First-principles data

r2SCAN run on Li2Ti7Nb6O30 (space group P3), -1.5% uniaxial strain along [1-100] (remark: doubtful: the cell isn't fully relaxed) finished: mean electron effective mass = 2.09 electron masses
r2SCAN run on tetragonal ZrGeO4 (space group I-4m2) finished: mean electron effective mass = 0.59 electron masses